DFT results

- a shorted capacitor of polar (Pca21) Hf0.5Zr0.5O2 (001) between Mo(110) electrodes, 8 cation planes thick, ordered alloy, bcc Mo strained to fit the film, abrupt single-domain model, polarization counted from cubic fluorite, with Ta in place of all the outermost cations and 1/2 O added for each outermost cation at its top interface: TASK on r2SCAN+rVV10 geometries (remark: not checked against measurements; such voltages were far off in lab checks, mostly with the wrong sign) (φ$_n$^top − φ$_n$^bottom)/e at zero displacement field 0.13 V